DFT results

Task: estimate the ωB97M-V//ωB97X-D3(BJ) result for gaseous tBuBr (name: tert-butyl bromide).
Answer: first vertical ionization energy 9.86 eV

Q: What does rev-vdW-DF2 give for CH<sub>2</sub>CO(ads) → CH<sub>2</sub>C(ads) + O(ads) on the Ir(111) surface (remark: this method missed its lab check)?
A: The barrier height from the adsorbed reactant to the transition state is 1.32 eV and the apparent activation barrier, referenced to the gas-phase reactant is -0.52 eV.

Q: What does r2SCAN+rVV10 on rev-vdW-DF2 geometries give for an ordered monolayer of the amine C4H11N (R-NH2 → RNH2*, R = butyl) on clean monoclinic HfO<sub>2</sub>(-111) (2-molecule cell, 4.58 molecules/nm²) (remark: not checked against measurements)?
A: The per-molecule reaction energy ΔE<sub>r</sub> (from the uncoated surface and gaseous reactant, ΔE<sub>r</sub> < 0 favorable) is -1.49 eV.

Q: What does B3LYP-D4/C-PCM give for OH⁻-mediated Si–N bond scission in the SiCN model cluster Si(NH<sub>2</sub>)<sub>3</sub>-NHSi(CH<sub>3</sub>)<sub>3</sub> in water (1 M etchant, 3 more waters treated explicitly, associative channel) (remark: this method missed its lab check; ωB97M-V's Si-N barriers are far below those from measured etch rates)?
A: The free energy difference at 25 °C between the two points that fix the ωB97M-V barrier (upper minus lower) is 85.9 kJ mol⁻¹.

Q: What does r2SCAN meta-GGA give for I4/mmm Pt2Si(112) with one adsorbed H atom per cell (in-plane cell area 137 Å²)?
A: The d_Pt-H (mean, added atom–substrate bonds) is 1.76 Å.

Task: estimate the r2SCAN+rVV10 result for the band of the O-H stretch of hydrogen-bonded OH2 bonded to Al (the 6th highest in wavenumber of 6 such; one mode per cell) on (0001) surface of AlN with three quarters of the outermost aluminum atoms bonded to OH and the remainder to H<sub>2</sub>O (1.0 nm² supercell) (remark: the slab has an unscreened polarization field; noisy force constants).
Answer: bond-parallel Cartesian force constant k<sub>∥</sub> between the two bonded atoms 24.2 eV/Å²

Q: What does r2SCAN with HSE06 band edges give for F-site B in trigonal YOF (remark: a charge may not be stable; the carriers may be the host's own)?
A: The q<sub>min</sub> (lowest stable charge state) is -4 e.

Task: estimate the DFT (PBEsol) result for the Σ19 (331)[1-10] symmetric tilt grain boundary in diamond-cubic Si (remark: from thin grains and few k-points, so it can be tenths of an eV off).
Answer: highest occupied level vs. bulk VBM -0.04 eV and E<sub>LUL</sub> − E<sub>CBM</sub>,bulk 0.01 eV